Q: What does GGA-PBEsol give for IrPd<sub>2</sub>Ge<sub>4</sub> (space group #2) (remark: doubtful: it relaxed to a cell whose proportions differ from the given one's by over 8%)?
A: The D(E) averaged from about 0.2 eV below to about 0.2 eV above E<sub>F</sub> is 0.302 states/eV per atom.

Task: estimate the PET-OMat-S (machine-learned potential) result for TiPtNiGa (space group #216).
Answer: ΔE<sub>f</sub> -0.66 eV/atom